Calculated properties

HISS+SOC predicts that a (100)-oriented surface of MgY2Ga2 [P4/mbm] (7.3 Å thick film) (remark: doubtful) has a density of states within about 0.2 eV of the Fermi energy of 0.682 states/eV per atom.